{"formula": "germanium (100) surface in the 2×1 reconstruction with one hydrogen atom at each end of every dimer", "case": "etch step (*Ge)GeF3 + HF(g) + HF(g) → *GeH + GeF4(g) + HF(g) (HF breaking the last Ge-Ge back bond, with a second HF as the proton's relay; once the site has reacted with 2 HF), 1.28 nm² cell", "xc": "r²SCAN+rVV10", "vibrational zero-point term in the energy of co-adsorption of both unreacted molecules [eV]": 0.17}
{"formula": "the reaction CH3C* → CH2C* + H* on Si-terminated HfSi(210) (axes b < c < a)", "xc": "r²SCAN+rVV10//rev-vdW-DF2", "remark": "the same calculation in rev-vdW-DF2 missed its lab check", "energy barrier for the surface reaction from the adsorbed initial state [eV]": 0.62}
{"formula": "NiZr2As2", "sg": "P63/mmc, no. 194", "case": "r2SCAN structure", "xc": "r²SCAN with spin–orbit coupling + Boltzmann transport with a constant relaxation time", "remark": "the same calculation in r2SCAN missed its lab check on Hall coefficients for a constant mean free path", "ordinary RH (B ∥ a, B → 0, 295 K) [×10⁻¹⁰ m³/C]": -41.0, "weak-field ordinary Hall constant at 295 K for a c-axis field (positive if hole-like) [×10⁻¹⁰ m³/C]": -33.4, "ordinary ⟨RH⟩ (295 K, B → 0, orientation average) [×10⁻¹⁰ m³/C]": -38.4}
{"formula": "wz-Al0.75Sc0.25N with a cation-site In concentration of 16.7%", "case": "stress-free, one quasi-random Al28Sc12In8N48 cell, single domain", "xc": "HSE06", "remark": "the same calculation in r2SCAN+rVV10 missed its lab check", "d33 piezoelectric coefficient [pm/V]": 12.8, "d31 piezoelectric coefficient [pm/V]": -5.0, "d15 piezoelectric coefficient [pm/V]": -3.3, "d33,f (clamped film, along c) [pm/V]": 7.80}
{"formula": "amorphous In-Ga-Zn oxide (In:Ga:Zn = 5:1:6)", "case": "In atom (bonded to 5 O and 1 H; to 5 O without the defect; 2.04 Å from the defect) at interstitial H (charge -1; as H on metal; nearest metals Zn at 1.6 Å, In at 2.0 Å, Zn at 3.0 Å, Ga at 3.1 Å and Zn at 3.2 Å)", "xc": "HSE06 on r²SCAN geometries", "remark": "such values missed their lab check, which had only other elements; a learned potential made the glass; usually not the lowest form at this charge", "quadrupole coupling constant C_Q of ¹¹⁵In [MHz]": -93}
{"formula": "In2O3 in the amorphous phase", "case": "In atom (bonded to 5 O; 2.94 Å from the defect) at interstitial H (charge +1; as a hydroxyl; nearest metals In at 2.6 Å, In at 2.7 Å, In at 2.8 Å, In at 2.9 Å and In at 3.1 Å)", "xc": "LAK on r²SCAN geometries", "remark": "such values missed their lab check, which had only other elements; a learned potential made the glass", "quadrupole coupling constant C_Q of ¹¹⁵In [MHz]": 260}
{"formula": "GaAs (F-43m) with Ge on 3.7% of the As sites (8.1×10²⁰ cm⁻³)", "case": "periodic array of neutral dopants, at the undoped r2SCAN lattice, no spin-orbit coupling", "xc": "r²SCAN", "remark": "not checked against measurements", "doped-to-undoped band velocity ratio at the Fermi surface, corrected for supercell band folding": 1.01, "spectral weight of the unfolded band at the Fermi surface [%]": 87, "fraction of the band's weight on germanium at the Fermi surface [%]": 9.0, "projection of the pristine host band onto the atom the dopant replaces, at the Fermi surface [%]": 2.7}
{"formula": "peracetic acid oxidation of the Si–H bond of the Si model cluster Si(SiH3)2(OH)–H in aqueous solution", "case": "3 further explicit waters, etchant at 1 mol/L, an alternative to the lowest path found, one-step oxidation", "xc": "r²SCAN-D4/SMD//B3LYP-D4", "remark": "this method missed its lab check", "Gibbs free energy barrier at 25 °C (largest rise from the reactants or any preceding minimum) [kJ mol⁻¹]": 63.4}
{"formula": "H interstitial in amorphous Ga-Zn-O (Ga:Zn = 1:2)", "case": "156-atom sample no. 6", "xc": "HISS + transition-state theory with r²SCAN prefactors", "remark": "a learned potential made the glass; the activation energy is too high, to judge by measurements; a lower path may be missing", "log D (base 10, D in cm²/s) for the +1 charge state at 100 °C": -18.2, "log D (base 10, D in cm²/s) for the +1 charge state at 200 °C": -14.6, "log D (base 10, D in cm²/s) for the +1 charge state at 300 °C": -12.2, "log D (base 10, D in cm²/s) for the +1 charge state at 400 °C": -10.5}
{"formula": "H2* on Ru(10-15) at an EtCp precoverage of 2.4 nm⁻²", "case": "1.69 nm² cell", "xc": "rev-vdW-DF2", "remark": "it may split as it lands", "minimum adsorbate–surface H–Ru distance [Å]": 1.74, "intramolecular H–H bond length of the adsorbed species [Å]": 0.92}
{"formula": "gaseous RhCp(C2H4)(CO)", "case": "name: carbonyl(cyclopentadienyl)(ethylene)rhodium", "xc": "binary-encounter-Bethe (BEB) theory on Hartree-Fock orbitals with an ωB97M-V threshold", "remark": "not checked against measurements; Hartree-Fock's electronic state may differ from DFT's", "total EI cross section (8 eV) [Å²]": 0.111, "total EI cross section (10 eV) [Å²]": 0.668, "total EI cross section (12 eV) [Å²]": 1.67, "total EI cross section (15 eV) [Å²]": 3.77, "total EI cross section (20 eV) [Å²]": 8.21, "total EI cross section (30 eV) [Å²]": 15.4}
{"formula": "fcc Cu", "case": "Cd on a lattice site (CdCu)", "xc": "PBEsol", "remark": "this method missed its lab check", "ΔEf at a hydrostatic volume change ΔV/V0 = -1.5% [meV]": 130, "ΔEf at a hydrostatic volume change ΔV/V0 = +1.5% [meV]": -124, "change in defect formation energy at -2% biaxial strain in the (111) plane [meV]": 224, "change in defect formation energy at +2% biaxial strain in the (111) plane [meV]": -212, "change in defect formation energy at -1% strain under uniaxial stress along [100] [meV]": 14, "change in defect formation energy at +1% strain under uniaxial stress along [100] [meV]": -16}
{"formula": "aqueous cleavage of the Zn-O bond of Zn(OH)(H2O)2-OSn(OH)3 (a cluster model of an oxide of In, Ga, Zn or Sn, such as IGZO or ITO) by acid hydrolysis with H3O⁺", "case": "3 further explicit waters, etchant at 1 mol/L, hydrolysis", "xc": "ωB97M-V/SMD//B3LYP-D4", "remark": "this method missed its lab check; includes the metal's uptake of water; the metal may hold too few waters; forms with a further bridge, which can be much lower, were left out", "free energy barrier to Zn–O bond breaking measured from the isolated reactants at 25 °C [kJ mol⁻¹]": -94.7, "G_rel of the product complex (25 °C, reference: infinitely separated reactants) [kJ mol⁻¹]": -101.6}
{"formula": "gaseous TaOF3", "case": "name: trifluorooxotantalum", "xc": "ωB97X-D3(BJ)", "ZPE correction [eV]": 0.260, "lowest harmonic frequency [cm-1]": 170, "highest ν_harm [cm-1]": 1052}
{"formula": "low quartz (SiO2)", "case": "vacant Si site (VSi), charge -1, spin 1/2, about C1 symmetry", "xc": "PBEsol on HSE06 geometries", "remark": "this charge is never the stable one", "integrated spin density summed over all O sites [electrons]": 0.99, "integrated spin density summed over all Si sites [electrons]": 0.01}
{"formula": "amorphous InGaZnO4 (cooled at 3 K/ps)", "case": "Zn atom (bonded to 4 O and 1 H; to 4 O without the defect; 1.97 Å from the defect) at interstitial H (charge -1; as H on metal; nearest metals Zn at 1.8 Å, Zn at 2.0 Å, Ga at 2.0 Å, Ga at 2.8 Å and Zn at 3.1 Å)", "xc": "LAK on r²SCAN geometries", "remark": "such values missed their lab check; a learned potential made the glass; usually not the lowest form at this charge; the sign means little, as η is near 1", "⁶⁷Zn quadrupole coupling constant (C_Q) [MHz]": 20.9}
{"formula": "one He atom on free-standing graphene with a divacancy whose 4 rim atoms are replaced by N", "case": "in its physisorption well", "xc": "r²SCAN+rVV10", "perpendicular distance to the sheet mid-plane [Å]": 2.61, "in-plane distance from the defect centre [Å]": 0.54, "q_Bader(He) [e]": -0.01, "minimum He(guest)–N(sheet) distance [Å]": 3.22, "minimum He(guest)–C(sheet) distance [Å]": 3.44, "greatest distance by which a membrane atom is displaced [Å]": 0.03}
{"formula": "c-Si", "case": "H interstitial paired with Au on a lattice site (H_{i}–Au_{Si}), net spin 1 μB at charge +1 and 2 μB at charge 0", "xc": "HISS", "remark": "the spin is unsure", "mass-weighted lattice relaxation ΔQ between the +1 and 0 charge states [amu^½ Å]": 1.34, "largest single-atom relaxation between charge states +1 and 0 [Å]": 0.08}
{"formula": "sinoite (Si2ON2)", "case": "Se-on-N substitution (SeN)", "xc": "r²SCAN", "Bader charge on Se for defect charge state q = +1 [e]": -1.40, "Bader charge on Se for defect charge state q = -1 [e]": -1.24, "Bader charge on Se for defect charge state q = -3 [e]": -1.18}
{"formula": "beta-Ga2O3", "sg": "C2/m, no. 12", "case": "C-on-O substitution (CO), on the O site with 4 Ga neighbours at a mean 2.01 Å, net spin 1 μB at charge -1 and 0 μB at charge -2, in a metastable form at charge -1", "xc": "HISS", "remark": "the host also self-traps holes; such values missed their lab check", "emission linewidth at 0 K for hole capture by the -2 charge state [eV]": 0.53}
{"formula": "CH2CHCHN(CH2)CH2 surface species on a NiSi2(111) slab with silicon termination", "xc": "rev-vdW-DF2", "minimum adsorbate–surface C–Si distance [Å]": 1.95, "maximum C–C bond distance in the adsorbate [Å]": 1.48, "longest carbon-nitrogen bond length in the adsorbate [Å]": 1.45}
{"formula": "B in place of one Si atom 4.5 Å below the Si-terminated hexagonal MoSi2(10-11) surface", "xc": "BEEF-vdW on rescaled rev-vdW-DF2 geometries", "remark": "the same calculation in rev-vdW-DF2 missed its lab check on pure metals", "reaction energy of B-for-Si substitution by BH3 gas, with 3/2 H2(g) and solid Si as by-products [eV]": 0.56}
{"formula": "beta-SiC", "case": "K-on-C substitution (KC), charge +3", "xc": "r²SCAN", "radial distance R of the 4 nearest Si atoms from K [Å]": 2.61, "harmonic potassium–silicon stretch constant for the 4 closest silicon atoms [eV/Å²]": 5.6}
{"formula": "pristine (-111) facet of m-ZrO2", "case": "surface O atom (bonded to H and 2 Zr; donating an H bond to O; 0.1 Å above the adsorbate-free surface's top heavy atom) beside reacted H2O (split into OH (on Zr) and H (on O)), coverage 0.75 per nm²", "xc": "HSE06 ΔSCF on r²SCAN+rVV10 geometries", "remark": "its lab check passed, but had no case like this; other products may be lower", "BE(O 1s) relative to E_vac of the surface prior to adsorption (single-line experimental calibration) [eV]": 536.13, "binding energy offset of the oxygen 1s photoemission peak from the substrate's own peak [eV]": 0.95}